DFT results

gas-phase dissociative electron attachment e⁻ + (CH2SiH3)2 → SiH3CH2CH2⁻ (as loosely held pieces) + SiH3, parent molecule: 1,4-disilabutane; r2SCAN-D4//ωB97X-D3(BJ) (remark: not checked against measurements); thermochemical threshold E$_{th}$(0 K) 2.81 eV
the gas-phase dissociative electron attachment e⁻ + CF3CH2I → CF3CH2⁻ + I, parent molecule: 1,1,1-trifluoro-2-iodoethane; B2GP-PLYP-D3(BJ)//ωB97X-D3(BJ) (remark: not checked against measurements); thermochemical threshold E$_{th}$(0 K) 0.86 eV
appearance of Cl⁺ from gaseous SiF$_{2}$Cl under electron impact (co-products: SiF$_{2}$ + 2 e⁻); CCSD(T)//ωB97X-D3(BJ) (remark: not checked against measurements); thermochemical threshold E$_{th}$(0 K) 15.48 eV
the gas-phase ion-pair formation e⁻ + CFClI2 → CClI2⁺ + F⁻ + e⁻; CCSD(T)//ωB97X-D3(BJ) (remark: not checked against measurements); thermochemical threshold E$_{th}$(0 K) 8.55 eV
the gas-phase dissociative ionization e⁻ + GaMe(NHMe) → GaMe⁺ + NHMe + 2 e⁻; r2SCAN-D4//ωB97X-D3(BJ) (remark: not checked against measurements); thermochemical threshold E$_{th}$(0 K) 9.57 eV
In⁺ + AsH$_{3}$ + 2e⁻ product channel in the electron ionization of gas-phase In(AsH$_{3}$); PBE0-D3(BJ)//ωB97X-D3(BJ) (remark: not checked against measurements); thermochemical threshold E$_{th}$(0 K) 5.93 eV
gas-phase dissociative ionization e⁻ + WCp(CO)(NO) → WCp(NO) + CO⁺ + 2 e⁻; PBE0-D3(BJ)//ωB97X-D3(BJ) (remark: not checked against measurements; the double hybrid and the other functionals disagree; a ground state's spin is unsure); thermochemical threshold E$_{th}$(0 K) 16.56 eV
gas-phase dissociative ionization e⁻ + Ru(CNMe) → Ru + CNMe⁺ + 2 e⁻, CNMe: methyl isocyanide; r2SCAN-D4//ωB97X-D3(BJ) (remark: not checked against measurements; an atom's spin-orbit lowering may be too small); thermochemical threshold E$_{th}$(0 K) 13.25 eV
gas-phase dissociative ionization e⁻ + MeSO3H → SO2(OH) + CH3⁺ + 2 e⁻, parent molecule: methanesulfonic acid; ωB97M-V//ωB97X-D3(BJ) (remark: not checked against measurements); thermochemical threshold E$_{th}$(0 K) 13.05 eV
appearance of F⁺ from gaseous YOF under electron impact (co-products: YO + 2 e⁻); CCSD(T)//ωB97X-D3(BJ) (remark: not checked against measurements); thermochemical threshold E$_{th}$(0 K) 23.20 eV
the gas-phase dissociative ionization e⁻ + B(SH) → B⁺ + SH + 2 e⁻; B2GP-PLYP-D3(BJ)//ωB97X-D3(BJ) (remark: not checked against measurements); thermochemical threshold E$_{th}$(0 K) 12.46 eV
gas-phase dissociative ionization e⁻ + NiF(dmap) → Ni(dmap) + F⁺ + 2 e⁻, dmap: 1-dimethylamino-2-propoxo; ωB97M-V//ωB97X-D3(BJ) (remark: not checked against measurements); thermochemical threshold E$_{th}$(0 K) 22.71 eV
appearance of H⁺ from gaseous GaH$_{3}$(PH$_{3}$) under electron impact (co-products: GaH$_{2}$(PH$_{3}$) + 2 e⁻); PBE0-D3(BJ)//ωB97X-D3(BJ) (remark: not checked against measurements); thermochemical threshold E$_{th}$(0 K) 16.91 eV
gas-phase ion-pair formation e⁻ + AlCl3(NMe3) → AlCl2(NMe3)⁺ + Cl⁻ + e⁻; ωB97M-V//ωB97X-D3(BJ) (remark: not checked against measurements); thermochemical threshold E$_{th}$(0 K) 7.60 eV
the gas-phase dissociative electron attachment e⁻ + SnCp → Sn + Cp⁻; CCSD(T)//ωB97X-D3(BJ) (remark: not checked against measurements; an atom's spin-orbit lowering may be too small); thermochemical threshold E$_{th}$(0 K) 0.57 eV
gas-phase dissociative electron attachment e⁻ + SnEt2 → SnEt + C2H5⁻; B2GP-PLYP-D3(BJ)//ωB97X-D3(BJ) (remark: not checked against measurements); thermochemical threshold E$_{th}$(0 K) 2.47 eV